AgZn2InTe4 (I-42m) was studied in r²SCAN+rVV10 and r²SCAN, where its position of the strongest infrared absorption band equals 172 1/cm, its I_IR of the strongest band equals 322 km/mol, its sum of IR intensities equals 984 km/mol and its highest polar LO phonon frequency equals 192 1/cm.
Within r²SCAN+rVV10 and r²SCAN, WMoSe₄ (Cmm2) is found to have a position of the strongest infrared absorption band of 287 1/cm, an I_IR of the strongest band of 44.2 km/mol, a sum of IR intensities of 128 km/mol and a highest polar LO phonon frequency of 343 1/cm.
Cu[B(OH)4]Cl (P4/n) was studied in r²SCAN and HSE06, where its position of the strongest infrared absorption band equals 3501 1/cm, its I_IR of the strongest band equals 3542 km/mol, its sum of IR intensities equals 8556 km/mol and its highest polar LO phonon frequency equals 3584 1/cm.
ScAl₇N₈ (Cm) was studied in DFT (r2SCAN), where its position of the strongest infrared absorption band equals 655 1/cm, its I_IR of the strongest band equals 3636 km/mol, its sum of IR intensities equals 17691 km/mol and its highest polar LO phonon frequency equals 894 1/cm.
Within r²SCAN and HSE06, Mg2Cr3VS8 (R-3m) is found to have a position of the strongest infrared absorption band of 380 1/cm, an I_IR of the strongest band of 1136 km/mol, a sum of IR intensities of 5429 km/mol and a highest polar LO phonon frequency of 415 1/cm.
Within DFT (r2SCAN), La₂SiO₄Se (Pbcm) is found to have a position of the strongest infrared absorption band of 915 1/cm, an I_IR of the strongest band of 1043 km/mol, a sum of IR intensities of 6408 km/mol and a highest polar LO phonon frequency of 966 1/cm.
Within r²SCAN+U and HSE06, SrCaNiF₆ (P3̄1c) is found to have a position of the strongest infrared absorption band of 348 1/cm, an I_IR of the strongest band of 1186 km/mol, a sum of IR intensities of 2050 km/mol and a highest polar LO phonon frequency of 489 1/cm.
Within DFT (r2SCAN), Zr₂TiPd₄Sb₄ (I4̄2m) is found to have a position of the strongest infrared absorption band of 212 1/cm, an I_IR of the strongest band of 724 km/mol, a sum of IR intensities of 1937 km/mol and a highest polar LO phonon frequency of 238 1/cm.
Within r²SCAN+U and HSE06, Mg₂Mn(PO₄)₂ (P2₁/c) is found to have a position of the strongest infrared absorption band of 1074 1/cm, an I_IR of the strongest band of 1851 km/mol, a sum of IR intensities of 8150 km/mol and a highest polar LO phonon frequency of 1189 1/cm.
Ba₃YRhO₆ (R3̄c) was studied in DFT (r2SCAN), where its position of the strongest infrared absorption band equals 386 1/cm, its I_IR of the strongest band equals 1872 km/mol, its sum of IR intensities equals 7110 km/mol and its highest polar LO phonon frequency equals 562 1/cm.
Sr3Co2O5Cl2 (Imm2) was studied in r²SCAN+U and HSE06, where its position of the strongest infrared absorption band equals 542 1/cm, its I_IR of the strongest band equals 1971 km/mol, its sum of IR intensities equals 9468 km/mol and its highest polar LO phonon frequency equals 731 1/cm.
2-manganese tetraphosphide was studied in DFT (r2SCAN), where its position of the strongest infrared absorption band equals 345 1/cm, its I_IR of the strongest band equals 910 km/mol, its sum of IR intensities equals 2747 km/mol and its highest polar LO phonon frequency equals 534 1/cm.